Crystal; Symmetry; Method; Result
CuZn2F8; C2/m; r²SCAN; "m(Cu) 0.95 μ_B; m(Zn) -0.09 μ_B"
Ho7Co4InGe12; P4/m; r²SCAN; "V_zz(Co) 3.42 ×10²¹ V/m²; Co quadrupolar asymmetry parameter η_Q 0.39; Co quadrupolar coupling magnitude 34.8 MHz; position of the highest-frequency peak in the cobalt NQR spectrum 7.34 MHz; V_zz(In) -10.6 ×10²¹ V/m²; In quadrupolar asymmetry parameter η_Q 0.00"
CeHfV2O6; P1; r2SCAN+U shifted to the HSE06 gap; "n_∞ 2.17; ε_inf 4.72; refractive index at 589 nm 2.45; optical birefringence (λ → ∞) 0.119; 589 nm birefringence 0.498; lowest photon energy with direct absorption coefficient α_dir ≥ 1 μm⁻¹ 2.12 eV"
La12Pd5In; Immm; r²SCAN; density of states at the Fermi level 0.91 per eV per atom
barium indate; Pmm2; r²SCAN; "average atomic basin volume of barium from Bader analysis 23.8 Å^3; average atomic basin volume of indium from Bader analysis 13.9 Å^3; average atomic basin volume of oxygen from Bader analysis 14.8 Å^3"
Ti4NbGa3; I4/mcm; r²SCAN; "Ti 3d electron count per atom (filled states) 2.8; normalized first moment of the occupied Ti 3d projected density of states about E_F -1.41 eV; Nb 4d electron count per atom (filled states) 4.4; normalized first moment of the occupied Nb 4d projected density of states about E_F -2.12 eV; Ga 4s electron count per atom (filled states) 1.2; normalized first moment of the occupied Ga 4s projected density of states about E_F -6.81 eV"
Na2Ag2CaCl6; C2/m; r2SCAN+rVV10; volume per atom 23 Å^3/atom
Mg8Cu2Au; C2/m; r²SCAN; "450 nm reflectance 79 %; 550 nm reflectance 80 %; 633 nm reflectance 83 %; 650 nm reflectance 82 %"